crystal  symmetry  case  functional  remark  defect formation energy [eV]
trigonal Cd3MgO6Zn2  P3m1  point defect V_O (q = 0) (site 5 of 6), 36-atom supercell, elemental reference states  GGA-PBEsol  -  1.82
tetragonal Ge2Hf3  P4/mbm  point defect V_Hf (q = 0) (4-fold site), supercell size: 30 atoms, chemical potential limit: Ge-rich  GGA-PBEsol  -  1.86
monoclinic Hf2S7SeSn2  Cm  point defect Se_S (q = 0) (site 1 of 5), 24-atom supercell, elemental reference states  GGA-PBEsol  -  0.39
tetragonal Al2BLaRu2  P4/mmm  point defect Ru_Al (q = 0), 24-atom supercell, elemental reference states  r²SCAN  -  2.45
HfZrSe4  P-3m1  neutral Zr interstitial, 24-atom cell, from the pure elements  PBE+D3(BJ)  -  -1.71
In2GaP3  P3m1  neutral In vacancy (site 2 of 2), 24-atom cell, from the pure elements  PBE+D3(BJ)  doubtful: it includes the strain energy of another functional's geometry  3.55
rock-salt titanium nitride  Fm-3m  point defect H_i (q = 0), supercell size: 32 atoms, chemical potential limit: Ti-rich  GGA-PBEsol  -  2.28
defect chalcopyrite CdAl2Se4  I-4  neutral Al vacancy (site 1 of 2), 35-atom cell, from the pure elements  PET-OMat-S (machine-learned potential)  -  4.07
vacancy-ordered double perovskite Cl6Rb2W  Fm-3m  point defect V_Rb (q = 0), 36-atom supercell, elemental reference states  vdW-DF-cx  doubtful: it includes the strain energy of another functional's geometry  3.52
A15 niobium-tin  -  point defect V_Sn (q = 0), supercell size: 32 atoms, chemical potential limit: Sn-rich  PET-MAD-S 1.6 (machine-learned potential)  -  4.31
BiSb3SeTe5  Cm  neutral Sb vacancy (site 2 of 3), 30-atom cell, from the pure elements  LDA  doubtful: it includes the strain energy of another functional's geometry  2.15
hexagonal HfN2Zr  P-6m2  point defect O_i (q = 0), 36-atom supercell, elemental reference states  GGA-PBEsol  -  -0.71
tetragonal AsBeLi  P4/nmm  point defect V_Be (q = 0), 48-atom supercell, elemental reference states  MACE-MPA-0+D3(BJ) (machine-learned potential)  -  0.56
hexagonal AsBr2RbSn2  P-6m2  point defect V_Sn (q = 0), 24-atom supercell, elemental reference states  GGA-PBE  -  0.24
Ti  Fm-3m  neutral B interstitial, 27-atom cell, from the pure elements  GGA-PBEsol  -  -0.47
rhombohedral N5Ti3Zr2  R-3m  point defect V_Zr (q = 0), 40-atom supercell, elemental reference states  GGA-PBEsol  -  3.26
trigonal NNbTa  P3m1  point defect Nb_Ta (q = 0), 27-atom supercell, elemental reference states  GGA-PBEsol  -  -0.04
trigonal Ge3Si5  P3m1  point defect V_Si (q = 0) (site 4 of 5), supercell size: 32 atoms, chemical potential limit: Si-rich  revPBE  doubtful: it includes the strain energy of another functional's geometry  2.33
trigonal MgSSeZn  P3m1  point defect V_Zn (q = 0) (next to 3 S and 1 Se), 48-atom supercell, elemental reference states  PET-MAD-S 1.6 (machine-learned potential)  -  4.22
orthorhombic CdNa2O4Si  C2221  point defect He_i (q = 0), 32-atom supercell, elemental reference states  r²SCAN  -  0.47
pyrite-type NiS2  Pa-3  neutral Ni vacancy, 24-atom cell, Ni-rich  GGA-PBEsol  -  1.06
orthorhombic IrO8Ru2W  Cmmm  point defect V_O (q = 0) (next to 2 Ru and 1 W), 24-atom supercell, elemental reference states  LAK  doubtful: it includes the strain energy of another functional's geometry  4.36
PtNiTe2  P-3m1  neutral Pt-on-Ni antisite, 36-atom cell, from the pure elements  MACE-MPA-0 (machine-learned potential)  -  0.07
monoclinic GeN4Si2  P21/m  point defect V_Si (q = 0) (site 1 of 2), 28-atom supercell, elemental reference states  GGA-PBE  -  11.23
orthorhombic AlGa2InP4  Amm2  point defect In_Al (q = 0), 32-atom supercell, elemental reference states  MACE-MPA-0 (machine-learned potential)  -  0.72
trigonal C2SiTi  P3m1  point defect C_Si (q = 0) (site 1 of 2), 32-atom supercell, elemental reference states  PET-OMAD-S (machine-learned potential)  -  4.41
tetragonal HfO6Sr2Ti  I4/m  point defect V_Ti (q = 0), 40-atom supercell, elemental reference states  r²SCAN  -  17.22
Bi2Sb2Se3Te3  -  neutral Te vacancy (next to 3 Sb) in a sheet, 20-atom cell, from the pure elements  LDA  doubtful: it includes the strain energy of another functional's geometry  1.20
cubic Cl8Li6V  Fm-3m  point defect Vac_Li (q = 0), 30-atom supercell, elemental reference states  r²SCAN  -  2.73
orthorhombic HgMg2O4Zn  Amm2  point defect V_Zn (q = 0), 32-atom supercell, elemental reference states  r²SCAN  -  5.93
3C-gallium phosphide  -  point defect V_P (q = 0), supercell size: 32 atoms, chemical potential limit: Ga-rich  MS2  doubtful: it includes the strain energy of another functional's geometry  2.90
cubic perovskite RbMgF3  Pm-3m  neutral Rb vacancy, 40-atom cell, from the pure elements  GGA-PBEsol  doubtful  6.59